Calculated properties

rhombohedral GaSiSbN4 (R3) by DFT-PBEsol => volume 17.1 Å³ per atom
triclinic HgGaCl4 (P-1), -2.4% axial strain in the [100] direction by rev-vdW-DF2 => volume 26.7 Å³ per atom
rhombohedral SnZnSi2O6 (R3) by r²SCAN+rVV10 => volume 12.6 Å³ per atom
cubic BaSrScTiO6 (F-43m) by SevenNet-0 (machine-learned potential) => volume 13.5 Å³ per atom